tetragonal Sr2MgPt4Ga3 (P-4m2, #115) by r2SCAN => occupation n_5d per Pt atom 9.2, EF-referenced center of mass of the occupied Pt 5d partial DOS -3.54 eV, occupation n_4s per Ga atom 1.4, EF-referenced center of mass of the occupied Ga 4s partial DOS -6.73 eV, occupation n_4p per Ga atom 2.4, EF-referenced center of mass of the occupied Ga 4p partial DOS -3.31 eV
CaMnTi(PO4)3 (Cc) by r²SCAN+U => occupation n_3d per Mn atom 4.8, centre of gravity of the occupied Mn 3d states with respect to the top of the valence band -3.89 eV, occupation n_3d per Ti atom 1.9, centre of gravity of the occupied Ti 3d states with respect to the top of the valence band -5.10 eV, occupation n_3p per P atom 1.0, centre of gravity of the occupied P 3p states with respect to the top of the valence band -6.20 eV
tetragonal ScMo2B2 (P4/mbm, #127) by r2SCAN => occupation n_3d per Sc atom 1.9, EF-referenced center of mass of the occupied Sc 3d partial DOS -2.13 eV, occupation n_4d per Mo atom 5.2, EF-referenced center of mass of the occupied Mo 4d partial DOS -2.48 eV, occupation n_2p per B atom 2.5, EF-referenced center of mass of the occupied B 2p partial DOS -3.65 eV
BeTe (R-3m) by r²SCAN+rVV10 => occupation n_5s per Te atom 1.5, centre of gravity of the occupied Te 5s states with respect to the top of the valence band -11.06 eV, occupation n_5p per Te atom 4.1, centre of gravity of the occupied Te 5p states with respect to the top of the valence band -2.86 eV
triclinic La12SnGe4S28 (P1, #1) by r2SCAN => occupation n_5d per La atom 1.7, occupation n_4f per La atom 0.2, centre of gravity of the occupied La 4f states with respect to the top of the valence band -1.31 eV, occupation n_5s per Sn atom 1.1, centre of gravity of the occupied Sn 5s states with respect to the top of the valence band -8.02 eV, occupation n_5p per Sn atom 2.0
CaLaNi2Ge4 (Amm2) by r2SCAN => occupation n_4s per Ge atom 1.4, EF-referenced center of mass of the occupied Ge 4s partial DOS -8.79 eV, occupation n_4p per Ge atom 3.0, EF-referenced center of mass of the occupied Ge 4p partial DOS -3.09 eV
triclinic Li5Ni3Sn2O10 (P-1, #2) by r²SCAN+U => occupation n_3d per Ni atom 8.2, centre of gravity of the occupied Ni 3d states with respect to the top of the valence band -3.03 eV, occupation n_5s per Sn atom 0.6, centre of gravity of the occupied Sn 5s states with respect to the top of the valence band -6.71 eV, occupation n_5p per Sn atom 0.9, centre of gravity of the occupied Sn 5p states with respect to the top of the valence band -4.43 eV
orthorhombic Y3Fe (Cmcm, #63) by r2SCAN => occupation n_4d per Y atom 2.1, EF-referenced center of mass of the occupied Y 4d partial DOS -1.22 eV, occupation n_3d per Fe atom 6.8, EF-referenced center of mass of the occupied Fe 3d partial DOS -2.11 eV